First-principles data

tantalum disulfide (TaS₂) (#166) / LDA / N(E) within ~0.4 eV of EF 0.457 states/eV per atom
HfNb₂IrO₈ (#65), (100) facet, slab thickness = 10.2 Å / PBEsol / N(E) within ~0.2 eV of EF 0.416 states/eV per atom
ScHfNi (Pnma), (001) surface, 3.8 Å film / r²SCAN / calculated energy band gap 0.00 eV
Sr₃Pd₇Al₂ (#166) / HSE06 / N(E) within ~0.4 eV of EF 0.313 states/eV per atom
PtCo₂Rh₃Al₆ (#65) / r²SCAN / N(E) within ~0.4 eV of EF 0.282 states/eV per atom / spin polarisation near the Fermi level 42.74 % / highest spin moment of any atom 0.914 μ_B
Hf2MoZn2 (Cmmm) / r²SCAN / N(E) within ~0.4 eV of EF 0.700 states/eV per atom
Co₁₁Cu₃ (#187) / PBEsol+DMFT / largest lasting magnetic moment of any d shell in the paramagnetic regime 0.970 μ_B / maximum equal-time d-shell moment 1.622 μ_B
Sc₂RhPd (#123), (110) facet, slab thickness = 9.0 Å / PBEsol / surface energy γ 1.49 J/m²
BaMgAsH (P3m1), Se substituting for As, 1 in 9 / HSE06 / calculated largest gap near EF 2.342 eV / calculated HOMO-LUMO energy gap ΔEHL 0.000 eV
Pd₆CuAs (#12) / r²SCAN / lattice parameter a 5.797 angstrom / unit-cell parameter b 5.795 angstrom / lattice parameter c 7.486 angstrom
AlPSe₃ (#12), neutral selenium-on-phosphorus antisite defect (Se_{P}), 30-atom simulation cell, with respect to the elemental phases / r2SCAN+D3(BJ) / defect formation enthalpy ΔHf 0.77 eV
KBa₂BiO (#123), neutral missing bismuth atom (v_{Bi}), 40 atoms per supercell / HSE06 / calculated largest gap near EF 0.431 eV / calculated HOMO-LUMO energy gap ΔEHL 0.000 eV
manganese(II) fluorosulfate (MnS₂O₆F₂) (#147), two-dimensional structure, 1-layer slab / PBEsol+DMFT / largest lasting magnetic moment of any d shell in the paramagnetic regime 4.862 μ_B / maximum equal-time d-shell moment 4.876 μ_B
FeIn2O4 (I41/amd), neutral Fe vacancy, 28-atom cell / PBEsol / N(E) within ~0.4 eV of EF 0.276 states/eV per atom / spin polarisation near the Fermi level -98.11 % / total magnetic moment per cell 14.03 μ_B / highest spin moment of any atom 3.680 μ_B
In₃AlNP₃ (#8), neutral missing phosphorus atom (v_{P}) (site 6 of 6), 48 atoms per supercell / r²SCAN / calculated HOMO-LUMO energy gap ΔEHL 0.000 eV
NbWGeSi₃ (#99), neutral missing tungsten atom (v_{W}), 24 atoms per supercell / vdW-DF3-opt1 / N(E) within ~0.4 eV of EF 0.330 states/eV per atom